Mg6Cd2Zn4Te3Se9 (Pm), on the lattice of Mg6Cd2Zn4Te3S9 / PBE0 / E_onset (α = 10 μm⁻¹) 4.099 eV / reflectance at 589 nm 18.87 % / refractive index n (λ = 589 nm) 2.536 / imaginary refractive index (589 nm) 0.004 / refractive index n (λ = 193 nm) 3.200 / imaginary refractive index (193 nm) 1.881